First-principles data

## [Ce(NH2OH)(H2O)7]³⁺ complex in water, dodecahedral, doublet, ligand bound by 1 O on N, protonated at amine N; ligand, in any protonation state: hydroxylamine
ωB97M-V/SMD//B3LYP-D4 with no outer waters results
Wiberg bond order from Ce to the ligand's O on N: 0.59
lowest Wiberg bond order from Ce to water: 0.26
highest Wiberg bond order from Ce to water: 0.32